Calculated properties

According to DFT (PBEsol), a 2D form of NbSeTe has a work function of 4.7 eV.